DFT results

Q: What does r2SCAN give for interstitial B at the metastable form of the coincidence interface of tetragonal MoSi2(110) with O-terminated α-quartz SiO2(0001) (most stable site, one solute atom per 1.59 nm², matched at 9:7 surface cells, rotated by 19°, SiO2 strained by 4.4% and 4%) (remark: an idealized interface, with no sites tried inside the SiO2; the partner has distorted; the clean interface may be only metastable; the host has moments that may be an artifact)?
A: The shortest B-Si distance from the solute is 2.02 Å, the shortest B-Mo distance from the solute is 2.29 Å, the q_Bader of the B solute is -1.75 e and the volume of the Voronoi polyhedron around the B solute is 9.7 Å³.

Task: estimate the r2SCAN result for interstitial B at the Σ5 (310)[001] symmetric tilt grain boundary in fluorite NiSi2 (most stable site, one solute atom per 0.92 nm²).
Answer: shortest B-Si distance from the solute 2.01 Å, shortest B-Ni distance from the solute 2.08 Å, q_Bader of the B solute -2.39 e and volume of the Voronoi polyhedron around the B solute 10.2 Å³

Q: What does r2SCAN give for B substituting for Si at the coincidence interface of C54 TiSi2(001) with Ti-terminated TiN(111) (most stable site, one solute atom per 1.38 nm², matched at 7:19 surface cells, rotated by 4.2°, TiN strained by -3.1% and -3.6%, with a the shortest axis and c the longest) (remark: an idealized interface, with no sites tried inside the TiN; the host has moments that may be an artifact; the interface was relaxed in a higher electronic state)?
A: The shortest B-Si distance from the solute is 2.02 Å, the shortest B-Ti distance from the solute is 2.33 Å, the q_Bader of the B solute is -2.23 e and the volume of the Voronoi polyhedron around the B solute is 10.3 Å³.

Task: estimate the r2SCAN result for B substituting for Si at the (211) twin boundary in C11b WSi₂ (ground-state solute position, one solute per 0.85 nm² of boundary).
Answer: shortest B-Si distance from the solute 2.22 Å, shortest B-W distance from the solute 2.31 Å, q_Bader of the B solute -0.75 e and volume of the Voronoi polyhedron around the B solute 12.0 Å³